crystal, symmetry, system, measured, theory, result
rhombohedral K2Mn2O9Se2, R3m, -, -, r2SCAN+U, E_f -1.55 eV/atom
monoclinic BiGaO3, Cm, -, -, optB86b-vdW, magnetization M 0.00 μ_B/atom
rhombohedral WO3 (tungsten(VI) oxide), R3c, -, WO3 (P21/c): bulk modulus = 27 GPa, r2SCAN+rVV10, K_0 47 GPa
hexagonal B8I6S3Se12, P63/m, -, -, r2SCAN+rVV10, density ρ 3.81 g/cc; energy relative to the most stable decomposition products 35 meV atom⁻¹; cohesive energy per atom 3.63 eV/atom
Ta3VTe2, Pmma, no spin, -, r2SCAN+rVV10, volume 20.9 Å³ per atom
orthorhombic Ca4MgSb4, Cmce, -, -, HSE06, theoretical energy band gap 0.18 eV
rhombohedral Co7Fe4Mn4Si5, R3m, -, -, r²SCAN, maximum on-site magnetic moment 3.08 μB; magnetization 1.42 T; magnitude of the spin polarisation of the Fermi-level density of states 49 %; energy of the lowest non-ferromagnetic order relative to the ferromagnetic state 27 meV per magnetic atom
tetragonal NbOF3 (niobium oxytrifluoride), I4, -, -, r2SCAN+rVV10, magnetization M 0.00 μ_B/atom
monoclinic O4ScW, C2/m, -, -, r2SCANh, theoretical energy band gap 1.77 eV
trigonal Ba4Mg2N2O3, P-3m1, -, -, r²SCAN, magnetization M 0.00 μ_B/atom
RbMoO2F3, Imma, -, -, r2SCAN+rVV10, theoretical direct band gap 3.93 eV
PtHgGa, P4/nmm, -, -, r²SCAN, magnetization M 0.00 μ_B/atom